Computed values

* Al5Mo (space group R-3c), randomly placed Mo atoms on Al sites, 6.2 per 100 lattice sites, or 8% of the Al sites: GGA-PBEsol shortest distance from Mo to the nearest Mo 2.56 Å, shortest distance from Mo to the nearest Al 2.58 Å, shortest distance from Al to the nearest Al 2.59 Å
* MoSi2 (space group I4/mmm), randomly placed Si atoms on Mo sites, 5.8 per 100 lattice sites, or 17% of the Mo sites: GGA-PBEsol shortest distance from Mo to the nearest Mo 3.09 Å, shortest distance from Mo to the nearest Si 2.51 Å, shortest distance from Si to the nearest Si 2.36 Å